DFT results

With DFT-r2SCAN, we obtain for BaAlSiH [P3m1, No. 156] an electron density of states mass of 1.9 m_e, an effective density of conduction states at 300 K of 6.4e+19 per cm³, a distance to the next conduction band of 1.57 eV, a hole mass of 0.81 m_e, a hole density of states mass of 1.4 m_e and an effective density of valence states at 300 K of 4.3e+19 per cm³. With DFT-HSE06, we obtain for In2BiSb [P-4m2, No. 115] a computed band gap with spin-orbit coupling of 0.00 eV.